Simulation summary

8-formula-unit SrTiO3 perovskite supercell with 4 Ca substituted for Sr, one quasi-random cell, (001) film at -1% biaxial strain, space group Pm
functional: DFT-LDA
remark: not checked against measurements; for one orientation of the dopants
avg. in-plane stress (tensile +, compressive −): -3.2 GPa